DFT results

Within PBEsol on HSE06 geometries, Rhᵢ in monoclinic HfO₂ (P2₁/c) (charge +2, spin 1/2, about Ci symmetry, nucleus: Hf with 7 O at 2.04 to 2.25 Å and 1 Rh at 2.57 Å, 2.57 Å from the atom with the most spin, mean of 2 alike) (remark: hardly checked against measurements for such a metal; the isotropic part lacks core polarization) is found to have a Hf-177 isotropic HFCC of -2.49 MHz and a ¹⁷⁷Hf dipolar HFC A_dip (A∥ = A_iso + 2A_dip) of 0.54 MHz.
Within HSE06, the (N_O + P_Si) complex in hafnon (HfSiO₄) (charge +1, spin 1/2, about Cs symmetry, nucleus: Hf with 7 O at 2.11 to 2.42 Å and 1 N at 2.32 Å, 2.32 Å from the atom with the most spin) (remark: the isotropic part lacks core polarization) is found to have a Hf-177 isotropic HFCC of -14.7 MHz and a ¹⁷⁷Hf dipolar HFC A_dip (A∥ = A_iso + 2A_dip) of -0.58 MHz.
Within DD-PBE0 on HSE06 geometries, the (Mg_Hf + Ta_Hf) complex in HfZrO₄ (Pc) (polar orthorhombic phase, Hf and Zr in alternate (001) planes, charge -2, spin 1/2, about C1 symmetry, nucleus: Hf with 7 O at 2.04 to 2.27 Å, 3.8 Å from the atom with the most spin) (remark: hardly checked against measurements for such a metal; the isotropic part lacks core polarization) is found to have a Hf-177 isotropic HFCC of 2.10 MHz and a ¹⁷⁷Hf dipolar HFC A_dip (A∥ = A_iso + 2A_dip) of 0.36 MHz.
Within HSE06, Ca on Y's site next to Hf on Y's site in cubic Y2O3 (Ia-3) (charge -1, spin 1/2, on the Y site with 6 O at a mean 2.28 Å and the Y site with 6 O at a mean 2.28 Å, about C1 symmetry, nucleus: Hf with 6 O at 2.06 to 2.20 Å, part of the defect, 3.53 Å from the atom with the most spin) (remark: hardly checked against measurements for such a metal; the isotropic part lacks core polarization) is found to have a Hf-177 isotropic HFCC of 10.0 MHz and a ¹⁷⁷Hf dipolar HFC A_dip (A∥ = A_iso + 2A_dip) of 0.14 MHz.